Compound, Symmetry, System, Theory, Result
C6H12N2NiO6(101) slab, "P21, No. 4", "outermost layer H (out of CH), subsurface OH3 (out of CONH3), H, half a plane of H, H, CN (out of CONH3), CN, CH, 2 H, C (out of CH) and Ni, from the bulk band edges", HSE06, ionisation energy 5.4 eV
LaY2Cu2Al7(10-11) slab, "R-3m, No. 166", "outermost layer half a plane of La, subsurface Al", r2SCAN, outward relaxation of surface La atoms relative to the slab center -0.22 angstrom